Simulation summary

When a (10-17)-oriented surface of Ti₂MnCo₃ [R-3m] is calculated with DFT (r2SCAN), the work function φ is 4.03 eV.
When a (111)-oriented surface of Sr₃PtBO₂N [P4/nmm] is calculated with r2SCAN+rVV10, the work function φ is 2.29 eV.